DFT results

crystal & theory & remark & dTS(Hf-Cl), breaking bond [angstrom] & Cl-H bond length in the transition state (forming bond) [angstrom] & imaginary frequency of the transition state (magnitude, rigid slab) [cm⁻¹] & net QTAIM charge on the adsorbate in the transition state [e] & ZPE(TS) − ZPE(reactant state) [eV] \\
\hline
surface reaction Hf(NH2)Cl(ads) + H(ads) → Hf(NH2)(ads) + HCl(ads) on Hf/N-terminated HfN(100) & rev-vdW-DF2 & the saddle is only one stage's, and another may be higher; freeing the products takes more than this barrier; DFT didn't follow the whole path; a reactant or product has no intact minimum & 3.40 & 1.33 & 35 & -0.04 & 0.00 \\